Simulation summary

When an O atom (bonded to 2 Ga and 1 Zn; 3.42 Å from the defect) at an O vacancy holding one H (charge +1; as H on metal; the missing O was bonded to 2 In, 1 Ga and 1 Zn; nearest metals Ga at 1.6 Å, Zn at 2.1 Å, In at 2.4 Å, In at 2.5 Å and Ga at 3.2 Å) in amorphous InGaZnO_x (In/Ga/Zn molar ratio 4/1/1) is calculated with LAK on r2SCAN geometries (remark: such values missed their lab check; a learned potential made the glass), the C_Q(¹⁷O) is 4.84 MHz.

When the reaction O-AlEt2* + H2O2 → O-AlEt(OOH)* + C2H6 (co-reactant's ligand exchange; following O-H* + AlEt3 → O-AlEt2* + C2H6; the grafted Al is bonded to one O and one OH of the surface) on SiO2(101) (α-cristobalite, 4.9 single silanols/nm²) (A_cell = 1.63 nm²) is calculated with HSE06-D3(BJ)//r2SCAN+rVV10 (remark: r2SCAN+rVV10 missed its lab check on barriers), the transition-state energy above the adsorbed reactants is 0.83 eV, the relative energy of the TS (separated reactants = 0) is -0.06 eV and the reverse energy barrier from the product state before desorption is 1.22 eV.

We ran DFT-r2SCAN on an O atom (bonded to 3 In; 2.90 Å from the defect) at an O vacancy holding one H (charge -1; as H on metal; the missing O was bonded to 3 In and 1 Zn; nearest metals In at 1.7 Å, Zn at 1.7 Å, In at 2.1 Å, In at 2.5 Å and Ga at 3.6 Å) in amorphous-phase InGaZnO4 (remark: such values missed their lab check; a learned potential made the glass; it may ionize in a larger cell; metals trap two of the electrons, and in HSE06 such forms are almost never as stable as charge +1) and found that its C_Q(¹⁷O) is 4.76 MHz and its EFG asymmetry parameter η is 0.65.

We ran PW6B95-D3(BJ)//ωB97X-D3(BJ) on an intermediate of the gas-phase ligand exchange NiCp(NO) + AlH3 → NiH(NO) + AlH2Cp (singlet state, old and new bonds both present) (remark: not checked against measurements; spin-contaminated) and found that its enthalpy relative to the separated reactants at 298 K is -39.8 kJ/mol.

We ran ωB97M-V/SMD//B3LYP-D4 on the third TS of the aqueous In(OH)2(H2O)-PH2 + HF reaction (In-P bond-breaking pathway, cluster model of InP) (2 further explicit waters, etchant at 1 mol/L, a path on which the metal first binds the new group; at this point: In-P breaks) and found that its WBI of the In–P bond to the leaving group is 0.14, its intrinsic atomic orbital partial charge on the central indium atom is 1.58 e and its leaving-phosphorus IAO charge is 0.08 e.

When gaseous BMe2(acac) (name: (acetylacetonato)dimethylborane) is calculated with B2GP-PLYP-D3(BJ)//ωB97X-D3(BJ) (remark: not checked against measurements), the ionization energy without geometry relaxation is 8.74 eV, the adiabatic ionization energy (AIE) is 7.97 eV, the vertical first electron affinity is 0.11 eV, the adiabatic electron affinity (EA_a) is 0.48 eV and the vertical detachment energy (VDE) of the anion is 0.73 eV.

When a C atom (in C8H13Pt; bonded to H, 2 C and Pt; one of 4 alike) of the adsorbed product of the step Pt(MeCp)Me3 → Pt(MeCp)Me2* + Me* on uncovered (111) face of aluminum (at a coverage of 0.91/nm²) is calculated with PBEsol ΔSCF on r2SCAN+rVV10 geometries (remark: its lab check passed, but had no case like this; the product may have lower forms), the E_B(C 1s) (E_F = 0, calibrated to one experimental line) is 284.57 eV.

When an O atom (neighbours Ga at 1.87 Å (which has 4 O), Ga at 1.88 Å (4 O), Ga at 1.97 Å (4 O)) in a-In-Ga-O (cation ratio In:Ga = 1:2) (quenched sample no. 8, free of defects, convolved with a 1 eV broadening function, energies calibrated on the observed peak of ZnO) is calculated with LAK with a full core hole on r2SCAN geometries (remark: not checked against measurements; a learned potential made the glass), the σ_peak (O K-edge absorption, 1st of 2 peaks) is 1.65 Mb and the cross section at the 2nd of 2 maxima in the O K-edge NEXAFS is 0.39 Mb.

When a Na interstitial in hexagonal NTa (P-62m) is calculated with DFT-r2SCAN, the net Bader charge of sodium is 0.72 e, the local magnetic moment on Na is 0 Bohr magnetons, the V_rel is 12.5 Å3, the shortest sodium-nitrogen distance is 2.24 angstrom and the shortest sodium-tantalum distance is 2.27 angstrom.

When gaseous LaPhCl2 (name: dichloro(phenyl)lanthanum) is calculated with binary-encounter-Bethe (BEB) theory on Hartree-Fock orbitals with an ωB97M-V threshold (remark: not checked against measurements), the 70 eV total electron ionisation (EI) cross-section is 23.8 Å², the 100 eV total electron ionisation (EI) cross-section is 22.9 Å², the 200 eV total electron ionisation (EI) cross-section is 17.9 Å², the 500 eV total electron ionisation (EI) cross-section is 10.3 Å² and the 1000 eV total electron ionisation (EI) cross-section is 6.23 Å².

When a Mo interstitial in cubic ordered Mg0.75Cd0.25Te (P-43m) (ordered compound, μ_i set to the pure elements) is calculated with DFT-HSE06 (remark: a lower state may be missing; a hybrid suits this metal reservoir poorly; not checked against measurements), the defect formation enthalpy with the Fermi energy at midgap is 3.23 eV, the stable charge state q at midgap E_F is 1 e, the E_form at the VBM (q = +3) is 0.61 eV, the E_form at the VBM (q = +2) is 0.96 eV, the E_form at the VBM (q = +1) is 1.85 eV and the E_form at the VBM (q = 0) is 4.05 eV.

We ran PBEsol on r2SCAN geometries on an extra W atom in amorphous SiOₓ with x = 1.5 (charge 0, mean over cells' lowest sites) (remark: not checked against measurements; the glass is a bond-switching model) and found that its solution energy referenced to bulk W is 4.03 eV and its formation energy with μ_W set to the energy of an isolated W atom is -5.12 eV.

When an S-for-N substitution at an N dangling-bond site back-bonded to two Si, near the Si2N2O/Si(001) interface (3.2 angstroms inside the Si2N2O (amorphous) from interface 2) is calculated with DFT-r2SCAN (remark: one site in one model; shallow levels aren't counted), the stable charge state throughout the Si band gap is 0.00 e.

When the removal of one surface atom as CF2(g) on initially bare diamond(100), with symmetric dimers (2×1), after adsorbing 15.8 HF per nm² (1.01 nm² slab cell) is calculated with rev-vdW-DF2//r2SCAN+rVV10 (remark: not checked against measurements; an upper bound; r2SCAN+rVV10's magnetism here may be an artefact), the removal energy of the most easily removed site found, with surface species providing any ligands is 5.68 eV.

When an Ar interstitial in cubic Ni3Si (Pm-3m) (Ar_Si plus the displaced Si atom, 1 bar Ar atmosphere, compound formation excluded) is calculated with RPBE on rescaled r2SCAN geometries (remark: not checked against measurements; the lowest interstitial has a host atom off its site, which may take a high barrier to reach; in the undisturbed crystal it would dissolve less, bind to vacancies more strongly and perhaps move faster; the small cell strains the interstitial, raising its energy), the log₁₀ c_eq (dissolved Ar atoms per host atom, T = 100 °C) is -156.2, the log₁₀ c_eq (dissolved Ar atoms per host atom, T = 400 °C) is -89.0 and the log₁₀ c_eq (dissolved Ar atoms per host atom, T = 800 °C) is -57.8.

We ran RPBE//rev-vdW-DF2 on the reaction Ir(EtCp)* + O* → Ir* + cyclo[C(CH2CH3)(O)CHCHCHCH]* on Ir(100) (remark: only an estimate, as no saddle converged) and found that its activation energy E_a (reference: reactants adsorbed separately) is 3.16 eV.

We ran r2SCAN+rVV10//rev-vdW-DF2 on SiHF2* → SiF2* + H* on the Mo/Si-terminated (110) surface of tetragonal MoSi2 (remark: not checked against measurements) and found that its Δ_rE for separately adsorbed species is 0.15 eV.

When a bilayer of HfSSe (S-Hf-Se from the bottom) midway between AbC AcB and AbC BaC stacking (sites lettered from the bottom, anions in capitals) is calculated with DFT (LDA) (remark: not checked against measurements), the energy measured from that of the AbC AcB stacking sequence is 8.22 meV per unit cell, the interlayer distance between facing atomic planes is 3.029 angstrom and the electrostatic potential difference (vacuum above minus vacuum below) is -89.6 mV.

We ran DFT-r2SCAN on a Pt dopant on a Ga site in cubic ordered Ga0.875Al0.125As (F-43m) (ordered compound, not a random alloy, Wyckoff site 4a, 4 × As at d_avg = 2.46 Å) and found that its shortest Pt–As bond length, q = 0 is 2.42 angstrom, its off-center displacement of Pt (charge state 0) is 0.08 angstrom, its shortest Pt–As bond length, q = -1 is 2.43 angstrom, its off-center displacement of Pt (charge state -1) is 0.09 angstrom, its shortest Pt–As bond length, q = -2 is 2.41 angstrom and its off-center displacement of Pt (charge state -2) is 0.09 angstrom.

We ran DFT-HSE06 on the F_O defect in a-In-Ga-Zn-O with a cation ratio of In:Ga:Zn = 1:1:2 (remark: a learned potential made the glass; not checked against measurements) and found that its standard deviation over sites of the Fermi level, counted upwards from the conduction band minimum, at which the ion takes two electrons and parts into a neutral O vacancy and a distant ion (charge +1) is 0.22 eV.

When a parallel bilayer of CdI2-type ZnBr2 on GaSe in AbbA BcA stacking (sites lettered from the bottom, anions in capitals, strained to a common lattice) is calculated with DFT (LDA) (remark: not checked against measurements), the E_v vs. top-surface vacuum level is -5.899 eV and the conduction band edge with respect to the vacuum level above the slab is -3.878 eV.

When a N interstitial in hexagonal AlCTa2 (P63/mmc) (N absorbed from N2 gas into its preferred site, coordinated to 3 Al and 2 Ta) is calculated with r2SCAN+rVV10 on rescaled r2SCAN geometries (remark: not checked against measurements), the energy of solution ΔE_sol (ZPE not included) is -1.74 eV and the ΔE_sol (with r2SCAN ZPE correction) is -1.71 eV.

We ran rev-vdW-DF2 on an ordered monolayer of the thiol C6H5F9S (R-SH → RS* + H*, R = 1H,1H,2H,2H-perfluorohexyl, H* on a surface anion) on uncovered (10-10) surface of hexagonal wurtzite-type ZnO (1.99 molecules/nm², 1 per cell) (remark: this kind of calculation missed its lab check) and found that its adlayer thickness from the outermost atom of the uncoated surface to that of the adsorbates, disregarding hydrogen is 5.3 angstrom.

We ran DFT-r2SCAN on AlAs (F-43m) with a substitutional zinc concentration of 1.4×10²¹ cm⁻³ (6.25% of the aluminum sublattice) (without spin-orbit coupling, periodic arrangement of neutral dopant atoms, undoped bulk r2SCAN cell dimensions) (remark: not checked against measurements) and found that its folding-corrected band slope dE/dk at the Fermi surface relative to the undoped band's is 1.01, its band-unfolding weight on the Fermi surface is 76 %, its Zn-derived fraction of the band at the Fermi level E_F is 6.0 % and its host band weight on the substitution site before doping (at the Fermi surface) is 1.1 %.

We ran PBE0-D3(BJ)//ωB97X-D3(BJ) on the gas-phase oxidative addition Mo(EtCp)2 + CH3OH → MoH(CH3O)(EtCp)2 (remark: the same calculation in ωB97M-V missed its lab check on activation energies) and found that its activation enthalpy at 298 K relative to the separated reactants on the triplet surface is 124.0 kJ/mol.

We ran rev-vdW-DF2 on Cl diffusion along the coincidence interface of Rh(111) with two sheets of graphene (surface cell ratio 13:16, relative rotation 13.9°, residual graphene strain -1.6% / -1.6%) (remark: the same calculation in r2SCAN missed its lab check; an idealized interface) and found that its Q = E_f + E_m along [-101] (E_f = 0 if no defect must form) is 0.64 eV, its Q = E_f + E_m along [1-21] (E_f = 0 if no defect must form) is 0.64 eV, its change in diffusion activation energy from bulk to boundary (direction of lowest activation energy) is -2.31 eV and its activation energy in the easiest direction minus the bulk value, plus the segregation energy is -5.15 eV.

We ran harmonic transition-state theory on r2SCAN+rVV10//rev-vdW-DF2 on the reaction N2H4* → NH2NH* + H* on Rh(111) precovered with 1.9 (MeCp) per nm² (1.57 nm² cell) (remark: the same calculation in rev-vdW-DF2 missed its lab check on clean surfaces' barriers; any barrier to entering the layer is left out; the slab's lower magnetic state isn't used) and found that its log10 of the reactive uptake coefficient at 300 °C, excluding site blocking by the layer is 0.0.

We ran HSE06 on r2SCAN geometries on a recoil event initiated on the arsenic sublattice of cubic AlAs (F-43m) (one 46.9 eV recoil event along [-0.08 -1 -0.75] in a 144-atom cell at 0 K, 4-fold coordinated by Al, launched 33° from the vector to a bonded neighbour, initial line of flight passing 0.6 Å from the As atom 4.0 Å ahead) (remark: not checked against measurements) and found that its excess potential energy ΔE_pot over the pristine lattice at the trajectory's highest-energy snapshot is 33.44 eV.

We ran rev-vdW-DF2 on Co(CH2CHCH2)(CO)3 adsorbed on Co/Si-terminated CoSi(100) precovered with 5.1 I per nm² (1.56 nm² cell) and found that its largest Co-C bond length inside the adsorbate is 2.11 angstrom, its longest carbon-carbon bond length in the adsorbate is 1.42 angstrom and its length of the C–O bond in the adsorbed state is 1.15 angstrom.

We ran r2SCAN with semicore states on an In atom (bonded to 5 O at 2.08 to 2.28 Å) in a-In-Ga-O (cation ratio In:Ga = 3:1) (defect-free, melt-quenched sample 8) (remark: such values missed their lab check, which had only other elements; a learned potential made the glass) and found that its nuclear quadrupole interaction constant C_Q(¹¹⁵In) is -279 MHz.

When an S atom (bonded to H and C, and to Zn of the surface) of intact adsorbed EtSH on bare zinc-blende ZnS(110) (at a coverage of 0.82/nm²) is calculated with r2SCAN on r2SCAN+rVV10 geometries, the atoms-in-molecules (AIM) charge on S in the ground state is -0.03 e, the final-state partial charge on S from Bader analysis, including the charge of the core hole is -0.09 e and the extra electrons in the adsorbate's Bader volumes with the core hole relative to the ground state (overestimate of charge transfer) is 0.26.

We ran r2SCAN on r2SCAN+rVV10 geometries on a surface Si atom (bonded to 2 Si and 4 Ti, and to Si of the adsorbate; 0.1 Å below the adsorbate-free surface's top heavy atom; one of 2 alike) beside reacted SiCl2 (split into Si (on Si and Ti) and 2 × Cl (on Ti)) on bare C54-TiSi2(001) (coverage 0.64 per nm²) (remark: the thin slab distorts; the surface is metastable, as it has a lower form; other products may be lower) and found that its atoms-in-molecules (AIM) charge on Si in the ground state is -0.63 e, its final-state partial charge on Si from Bader analysis, including the charge of the core hole is -1.26 e and its range of initial-state Si 2p3/2 core-level shifts among like atoms (max − min) is 0.06 eV.